Simulation summary

tetragonal (P42/nmc) Hf0.5Zr0.5O2 with La on 12.5% of the cation sites and Mo on 6.25% of the cation sites, stress-free, one quasi-random Hf13Zr13La4Mo2O64 cell
functional: r²SCAN+rVV10
remark: the tetragonal cell is distorted, and is tetragonal only on average
average Born effective charge of La: 4.29 e
average Born effective charge of Hf: 5.30 e
average Born effective charge of Zr: 5.40 e
average Born effective charge of Mo: 6.20 e
average Born effective charge of O: -2.63 e